DFT results

Compound & Space group & Method & Remark & Result \\
\hline
orthorhombic CrIr & Pmma & r2SCAN & - & lowest zone-center optical phonon frequency (negative if imaginary) -34.79 cm-1 \\
cubic FeSc3N & Pm-3m & WC & doubtful & net magnetization 0.23 μB per atom \\
monoclinic ScIn2AlN4 & P2/m & PBEsol on HSE06 bands+SOC & - & 300 K electron mobility averaged over x, y and z 1025 cm²/(V s); isotropically averaged hole mobility (T = 300 K) 131.3 cm²/(V s) \\
monoclinic Al5P2SbAs2 & C2 & PBEsol & - & heat of formation -0.41 eV/atom \\
CrAl4 & Im-3m & HSE06 & - & lowest zone-center optical phonon frequency (negative if imaginary) -28.42 cm-1 \\
TaVPd2Si4 & P4/mmm & HSE06 & - & heat of formation -0.39 eV/atom \\
tetragonal Hf2RhAg3 & P4mm & MACE-MPA-0 (machine-learned potential) & - & C44 55.93 GPa; polycrystalline Poisson's ratio ν (Hill average) 0.382 \\
Ti2Nb2CN3 & Amm2 & MACE-MPA-0 (machine-learned potential) & - & heat of formation -0.97 eV/atom \\